Task: estimate the DFT (PBEsol) result for IrAl (CsCl prototype), Σ3 (111)[11̄0] symmetric tilt grain boundary, Mn on Al site (one solute atom per 0.62 nm²) (remark: not checked against measurements).
Answer: minimum segregation energy over all sites, relative to a substitutional site in bulk IrAl (negative if bound) 0.09 eV